Simulation summary

At the PBEsol level, the (11-20) surface plane of Fe2CoNi4 intermetallic [R3m, #160] (d_slab = 4.9 Å) shows an average nearest-neighbour interatomic distance of 2.370 angstrom, a distance between the top and bottom atomic planes of the slab of 3.662 angstrom and a minimum nearest-neighbour distance of 2.346 angstrom.
According to r2SCAN, the (010) surface plane of NaO3 (sodium oxide) [Imm2, #44] (d_slab = 16.2 Å) has an average nearest-neighbour interatomic distance of 1.587 angstrom, a distance between the top and bottom atomic planes of the slab of 15.75 angstrom and a minimum nearest-neighbour distance of 1.311 angstrom.
According to r2SCAN, the (100) surface of YAgS2 [C2] (13.3 Å film) has an average nearest-neighbour interatomic distance of 2.562 angstrom, a distance between the top and bottom atomic planes of the slab of 12.85 angstrom and a minimum nearest-neighbour distance of 2.420 angstrom.
At the HSE06 level, the (100) surface plane of RbBa2TaO5 (rubidium barium tantalum oxide) [Immm, #71] (d_slab = 8.1 Å) shows an average nearest-neighbour interatomic distance of 2.207 angstrom, a distance between the top and bottom atomic planes of the slab of 6.644 angstrom and a minimum nearest-neighbour distance of 1.853 angstrom.